Simulation summary

At the DFT (PBE) level, Ti2NbN3 (P-3m1, no. 164) (ε_biax = +1.2% in the (0001) plane) shows a strain normal to the (0001) plane of -1.164 %.
According to DFT (PBE), Pb2SbNbO6 (Pmm2, no. 25) has a volume of 17.4 Å³ per atom.